Computed values

Calculations on monoclinic sodium zinc tin sulfide Na2ZnSn2S6 (space group No. 5) with r2SCAN+rVV10 yield a calculated band-gap energy of 1.99 eV. In the lab, Na2ZnSn2S6 (orthorhombic, Fdd2) shows a band gap of 2.71 eV.
With r2SCAN+rVV10, we obtain for monoclinic cesium potassium beryllium oxide CsKBe2O3 (space group No. 8) a calculated band-gap energy of 2.56 eV.
With vdW-DF-cx, we obtain for Ag3TaSe4 (space group I-42m) a calculated band-gap energy of 0.94 eV.
Calculations on monoclinic barium cobalt tantalum selenide Ba2CoTaSe6 (space group No. 12) with HSE06 yield a calculated band-gap energy of 0.76 eV.
With HSE06, we obtain for hexagonal Cu2TeSe3 (space group No. 185) a calculated band-gap energy of 1.17 eV.
With vdW-DF3-opt2, we obtain for triclinic mercury palladium iodide Hg2PdI6 (space group No. 2) a calculated band-gap energy of 0.87 eV.
Calculations on orthorhombic sodium barium orthovanadate (space group No. 63) with HSE06 yield a calculated band-gap energy of 5.44 eV.
With r2SCAN+U, we obtain for orthorhombic lithium bismuth iron oxide LiBiFe2O6 (space group No. 43) a calculated band-gap energy of 0.61 eV.